DFT results

With r2SCAN+rVV10, we obtain for orthorhombic FeAl6 (111)/orthorhombic Ba2ZnSb2 (010) a shortest interfacial contact distance of 2.81 Å and an interface dipole potential of 1.91 eV.

With r²SCAN, we obtain for diamond (110) covered by Cr3Si a γ_int of 4.26 J m-2.

With r²SCAN, we obtain for Si0.6B0.4O1.8 on top of GaN (remark: a learned potential made the glass) an insulator density of 1.946 g/cm3 and an ε∞ of the gate dielectric of 2.038.

Calculations on monoclinic Sr2B2O5 (001) with an α-SrTa2O6 (100) overlayer with r2SCAN+rVV10 with HSE06 band edges yield a valence band step from Sr2B2O5 to SrTa2O6 of 0.29 eV and a conduction band step from Sr2B2O5 to SrTa2O6 of -1.08 eV.

With r2SCAN+rVV10 with HSE06 band edges, we obtain for trigonal CaIr2P2 (10-10) with a hexagonal CdS (11-20) overlayer a valence band step from CaIr2P2 to CdS of -1.43 eV and a conduction band step from CaIr2P2 to CdS of 0.09 eV.

With r2SCAN+rVV10 with HSE06 band edges, we obtain for cubic LuNiSb (110) with a hexagonal Zr (10-11) overlayer (remark: this method failed a lab check: a barrier's change between two metals on one substrate) an n-type Schottky barrier height of 0.31 eV and a p-type Schottky barrier height of 0.04 eV.

With r2SCAN+rVV10, we obtain for rhombohedral LaAlO3 (11-20) (distorted by relaxation)/cubic TiN (100) (remark: carriers leaked into the film; this method missed its lab check) a clamped-ion relative permittivity of the film in the thickness direction of 4.47.

Calculations on the PbO (001)/Rh (111) interface with r2SCAN+rVV10 with HSE06 band edges yield an n-type Schottky barrier height of 0.82 eV.

Calculations on cubic La2Hf2O7 (110) with an orthorhombic Pd3B (001) overlayer with r2SCAN+rVV10 with HSE06 band edges (remark: this method failed a lab check: a barrier's change between two metals on one substrate) yield an n-type Schottky barrier height of 2.50 eV and a p-type Schottky barrier height of 3.40 eV.

With r2SCAN+rVV10, we obtain for In(101) on BN(110) (zinc blende structure) an interfacial separation of 2.72 Å.

Calculations on hexagonal BeO (0001)A with a hcp Er (0001) overlayer with r2SCAN+rVV10 with HSE06 band edges (remark: this method failed a lab check: a barrier's change between two metals on one substrate; 4f levels left out) yield an n-type Schottky barrier height of 3.42 eV and a p-type Schottky barrier height of 6.17 eV.

Calculations on P6422 TaSi2(0001) on P-3m1 CaMg2Sb2(0001) with r2SCAN+rVV10 with HSE06 band edges (remark: this method failed a lab check: a barrier's change between two metals on one substrate) yield an n-type Schottky barrier height of 0.56 eV and a p-type Schottky barrier height of 0.61 eV.

Calculations on M'-GdTaO4 (001)/tetragonal Ba2ZrO4 (110) with r2SCAN+rVV10 yield an interfacial work of separation of 1.58 J m-2, a shortest interfacial contact distance of 2.04 Å and an interface dipole potential of 1.39 eV.

Calculations on CaPb3 on O-terminated diamond(111) with r2SCAN with HSE06 band edges (remark: this method failed its lab check) yield an n-type Schottky barrier height of 4.13 eV and a p-type Schottky barrier height of 1.16 eV.

With r2SCAN+rVV10 with HSE06 band edges, we obtain for tetragonal BaCu2O2 (112) with an orthorhombic AgCuS (100) overlayer a valence band step from BaCu2O2 to AgCuS of 1.29 eV and a conduction band step from BaCu2O2 to AgCuS of -0.16 eV.

Calculations on interstitial Na at the SiO2/Si0.75Ge0.25(001) interface (1.66×10¹⁴ per cm²) with HSE (remark: a lone dopant may differ; an idealized interface; this method failed its lab check) yield an energy of segregation to the interface from within Si0.75Ge0.25 of -2.08 eV.

Calculations on P-3m1 La2O3(0001) on Fm-3m Ni(111) with r2SCAN+rVV10 (remark: an idealized interface; this method failed its lab check) yield a reciprocal of the frozen-ion interface capacitance per unit area of -1.8 m²/F and an EOT increase with ions held fixed of -0.6 Å.

Calculations on the Zr-terminated Zr2SnC (0001)/AgMg (110) interface with r2SCAN+rVV10 yield an interfacial work of separation of 2.75 J m-2, a W_adh (upper limit 2 × metal surface energy) of 2.18 J m-2, a contact angle of 0 degrees and an interfacial separation of 2.56 Å.

With r²SCAN, we obtain for a crystalline Ru3W electrode on ZrO2, with 4.5 O/nm² at the interface (remark: a learned potential made the glass; this method failed its lab check) a metal gate effective work function of 4.550 eV.

Calculations on the ZnTe/Hg0.25Zn0.75S0.0625Se0.0625Te0.875 heterojunction, pseudomorphic on ZnTe(001) with HSE06 with spin–orbit coupling yield a conduction band step from ZnTe to Hg0.25Zn0.75S0.0625Se0.0625Te0.875 of -0.673 eV, a valence band step from Hg0.25Zn0.75S0.0625Se0.0625Te0.875 to ZnTe of -0.116 eV, a theoretical band gap of ZnTe of 1.989 eV and a theoretical band gap of Hg0.25Zn0.75S0.0625Se0.0625Te0.875 of 1.200 eV.

With r²SCAN, we obtain for Ge (111) covered by Pt a γ_int of -2.09 J m-2.

With r2SCAN+rVV10 with HSE06 band edges, we obtain for cubic RbCaF3 (110) with a cubic Gd2O3 (110) overlayer (remark: 4f levels left out) a valence band step from RbCaF3 to Gd2O3 of 2.76 eV and a conduction band step from RbCaF3 to Gd2O3 of -0.56 eV.

With r2SCAN+rVV10, we obtain for I4/mmm In(101) on I41/amd TbPO4(100) (remark: this method failed a lab check: work of separation) an interfacial work of separation of 0.48 J m-2.

With r2SCAN+rVV10, we obtain for hexagonal Si3N4 (10-10)/SnSe (010) (Cmcm) an interfacial work of separation of 1.25 J m-2, a shortest interfacial contact distance of 2.23 Å and an interface dipole potential of 2.43 eV.

Calculations on the AlAs/AlAsP (P fraction 0.875) heterojunction, pseudomorphic on GaAs(001) with HSE06 with spin–orbit coupling yield a conduction band step from AlAs to AlAs0.125P0.875 of -0.396 eV, a valence band step from AlAs0.125P0.875 to AlAs of 0.289 eV, a theoretical band gap of AlAs of 1.971 eV and a theoretical band gap of AlAs0.125P0.875 of 1.864 eV.

Calculations on epitaxial Gd2O3 on top of Si (111) with r2SCAN with HSE06 band edges (remark: this method failed its lab check; 4f levels left out) yield a valence band step from Gd2O3 to Si of 2.25 eV and an Ec(Gd2O3) − Ev(Si) of 3.07 eV.

Calculations on the Ca-terminated CaTiO3 (010)/Na (110) interface with r2SCAN+rVV10 yield an interfacial separation of 2.51 Å.

Calculations on Fm-3m Co2FeAl(110) on P-4m2 AlGaAs2(100) [zincblende (110)] with r2SCAN+rVV10 (remark: this method failed a lab check: work of separation) yield an interfacial work of separation of 2.48 J m-2.

With r2SCAN+rVV10 with HSE06 band edges, we obtain for P4/mmm MnGa(001) on F-43m ZnTe(100) (remark: this method failed a lab check: a barrier's change between two metals on one substrate) an n-type Schottky barrier height of 1.66 eV and a p-type Schottky barrier height of 0.37 eV.

Calculations on F-43m GaP(110) on Pm-3m Ca3SnO(110) with r2SCAN+rVV10 with HSE06 band edges yield a valence band step from Ca3SnO to GaP of -1.84 eV and a conduction band step from Ca3SnO to GaP of 0.13 eV.

With r2SCAN with HSE06 band edges, we obtain for CdSe (10-10) covered by Ta (remark: this method failed a lab check: a barrier's change between two contacts on one III–V crystal; this method failed a lab check: a barrier's change between two nitrides or other such compounds on Si or Ge) an n-type Schottky barrier height of -0.45 eV and a p-type Schottky barrier height of 1.87 eV.

With r2SCAN+rVV10, we obtain for P42/mnm MoO2(001) on R3m Sb2TeSe2(0001) (remark: this method failed a lab check: work of separation) an interfacial work of separation of 0.64 J m-2.